Calculated properties

reaction AlH2(NiPr2)(g) → AlH2(g) + NiPr2(g); B2GP-PLYP-D3(BJ)//ωB97X-D3(BJ) (remark: not checked against measurements); BDE(0 K): 4.00 eV